Calculated properties

| Compound | Case | Method | Remark | Trap level E<sub>t</sub>(+2/0) above E<sub>V</sub> of monoclinic HfO<sub>2</sub> [eV] | (+2/0) charge transition level below the CBM of monoclinic HfO<sub>2</sub> [eV] | Thermodynamic charge-state transition energy (+2/0) measured from the valence band top of amorphous SiO<sub>2</sub> [eV] | Conduction band minimum of amorphous SiO<sub>2</sub> minus the (+2/0) charge transition level [eV] |
|---|---|---|---|---|---|---|---|
| O vacancy near the interface of m-HfO<sub>2</sub>(001) on a-SiO<sub>2</sub> | site in the amorphous SiO<sub>2</sub> film, 4.8 Å off interface 1, CN = 2 (Si) | HSE06 | one site in one model; this method missed its lab check | 1.49 | 4.19 | 2.04 | 5.43 |